Simulation summary

Ba-Ca-Au compound Ba<sub>2</sub>CaAu in R3m, rubidium incorporated on the barium sublattice (12-fold site), 25% Rb by r2SCAN meta-GGA → density of states within about 0.4 eV of the Fermi level 0.915 states/eV per atom
La-Au-Ag compound LaAu<sub>2</sub>Ag<sub>2</sub> in I4/mmm, (100) face, 6.0 Å film by HISS → density of states within about 0.2 eV of the Fermi level 0.386 states/eV per atom